Simulation summary

Task: estimate the PBEsol+D3(BJ) result for tetragonal Al2SbP (space group P-4m2, No. 115).
Answer: bulk modulus B0 72 GPa